Computed values

compound & space group & case & functional & result \\
\hline
Ca3Al2O6 & I4/mmm & O vacancy, site 8g at 0 0.5 0.08 & r2SCAN with HSE06 band edges & transition level above valence band (-1/-2) 4.11 eV; transition level below conduction band (-1/-2) 0.10 eV \\
In₂MoO₆ & P4₂/mnm, tetragonal & In-on-Mo antisite & HSE06 hybrid DFT & transition level above valence band (0/-1) 0.85 eV; transition level below conduction band (0/-1) 1.46 eV; transition level above valence band (-1/-2) 1.35 eV; transition level below conduction band (-1/-2) 0.96 eV; transition level above valence band (-2/-3) 1.36 eV; transition level below conduction band (-2/-3) 0.96 eV \\